With rigid-ion Morse (force field), we obtain for Zn<sub>4</sub>MgO<sub>5</sub> (R3m) (-1% (10-10) biaxial strain) a volume of 11.6 Å³/atom.
With PET-OMat-S (machine-learned potential), we obtain for ZnMgPI (P3m1) (+1.6% (0001) biaxial strain) a volume of 30.1 Å³/atom.
Calculations on CdSnSe<sub>2</sub> (R3m) with r2SCAN yield a volume of 29.5 Å³/atom.
With GFN1-xTB (tight binding), we obtain for Si<sub>3</sub>Ge<sub>5</sub> (P-43m) a volume of 23.4 Å³/atom.